Calculations on the complex formed by gallium-site iron and gallium-site tin in wurtzite GaN (charge +1, spin 5/2, about Cs symmetry, nucleus: N with 3 Ga at 1.95 Å and 1 Fe at 1.96 Å, 1.96 Å from the atom with the most spin, mean of 2 alike) with HSE06 yield a net p spin on the atom (in its PAW sphere) of 0.103 electrons.
With r²SCAN+rVV10, we obtain for a polar Pca2_1 Hf₀.₅Zr₀.₅O₂(001) slab between the Ti faces of two TiN(111) electrodes shorted together (8 cation planes thick, ordered alloy, rock-salt TiN strained to fit the film, abrupt single-domain model, polarization counted from cubic fluorite, with Nb in place of the metal of the electrode's first plane at its top interface, polarized toward the top interface, planes counted from the interface that the polarization points away from) (remark: not checked against measurements) a density of states at the Fermi level in cation plane 7 of 0.0053 per eV per cation and a density of states at the Fermi level in cation plane 8 of 0.11 per eV per cation.
Calculations on Tc on Al's site in alpha-Al2O3 in R-3c (net spin 1 μB at charge +3 and 2 μB at charge +2) with HISS (remark: such values missed their lab check) yield an emission width at 0 K (electron capture at charge +3) of 0.74 eV.
Calculations on the etch step (*Si)2SiBr2 + Br(g) → (*Si)SiBr3 + *Si• (Br• breaking the Si-Si back bond; once the site has reacted with 1 HBr) on Si(100)-(2×1) surface with every surface dimer terminated by one H per atom (surface area of 1.18 nm² per cell) with rev-vdW-DF2//r²SCAN+rVV10 (remark: not checked against measurements; the path was followed in a higher electronic state; without the halogen atom's spin-orbit coupling) yield a reaction energy (from the separated reactants to the product) of -1.31 eV.
With RPBE, we obtain for C on S's site next to F on S's site in 2H-MoS2 in P63/mmc (2H polytype, at the measured lattice, charge -1, Cs symmetry) a mean distance from C to 3 Mo neighbours (for the defect's C) of 1.982 Å and a mean distance from F to 2 Mo neighbours (for the defect's F) of 2.262 Å.
Calculations on Ga on Zr's site in monoclinic ZrO2 in P21/c (net spin 1 μB at charge 0 and 0 μB at charge -1) with DD-r²SCAN (remark: the same atoms are lower as another defect; the host also self-traps holes; such values missed their lab check) yield a vertical photoionization energy (hole release from charge 0) of 2.73 eV.
Calculations on RuHCl(CO)₃* dissociation to RuCl(CO)₃* + H* on the RuAl(110) surface exposing both Al and Ru with optB88-vdW//rev-vdW-DF2 (remark: the same calculation in rev-vdW-DF2 missed its lab check) yield an activation barrier from the adsorbed reactant of 0.06 eV.
Calculations on the complex formed by hafnium-site tungsten and hydrogen in an interstitial position in ordered Hf₀.₅Zr₀.₅O₂ in Pc (polar orthorhombic phase, Hf and Zr in alternate (001) planes, charge -1, spin 1, about C1 symmetry, nucleus: Zr with 7 O at 2.04 to 2.26 Å, 3.41 Å from the atom with the most spin) with r²SCAN on HSE06 geometries yield a net spin on the atom (in its Voronoi cell) of 0.008 electrons.